First-principles data

crystal; space group; method; result
HoB; Cmcm; optB86b-vdW; V/N 17 Å^3/atom
Hf2Zr3Ge4; P2_1/c; r2SCAN; "mass per unit volume 8.92 g/cm^3; decomposition energy ΔEd (compound minus competing phases) 51 meV per atom; cohesive energy per atom 5.86 eV atom⁻¹; N(EF) 0.58 per eV per atom"
BaSb2O(BO3)2; Pnma; HSE06; "calculated smallest direct gap 4.39 eV; calculated Eg^SOC 4.21 eV"
SrAg4Ge2; Cmmm; r2SCAN; "ρ(300 K) for 8 nm × 8 nm wire (r2SCAN, SOC-corrected where applicable) 20.6 μΩ-cm; Drude relaxation time at 300 K (r2SCAN, with any spin-orbit correction) 9.6 fs; phonon contribution to the resistivity at 77 K from Ziman's formula with the r2SCAN functional and any spin-orbit coupling (SOC) correction 3.10 μΩ-cm; plasma frequency ωp (r²SCAN, with any spin-orbit correction) 5.70 eV; relative increase in electron-phonon resistivity with temperature at 300 K in r²SCAN (spin-orbit correction included, if any) 0.348 % per K; resistivity anisotropy ρ_max/ρ_min 1.80"